DFT results

compound; space group; case; method; remark; result
ordered SrSe0.25Te0.75; Cmmm, no. 65; +2.4% uniaxial strain along [100]; PBEsol; -; "hole mass (harmonic mean over directions) 0.352 m_e; energy relative to the unstrained cell 2.923 meV/atom; uniaxial stress, positive in tension 1.153 GPa"
FrCsAu6Se4; C2/m, no. 12; +0.8% biaxial strain in the (010) plane; r²SCAN; doubtful: it relaxed to a cell whose proportions differ from the given one's by over 8%; "hole mass (harmonic mean over directions) 0.615 m_e; energy relative to the unstrained cell 0.158 meV/atom; mean in-plane stress, positive in tension 0.129 GPa"